Computed values

r²SCAN+rVV10 run on amorphous SiO2 surface bearing 4.1 OH groups per nm², reaction O-H* + MoOF4 → O-MoOF3* + HF, surface cell area 1.45 nm² (remark: one patch of a glass that a learned potential made; the slab has a lower form) finished: newly formed Mo-O bond length in the product = 1.87 Å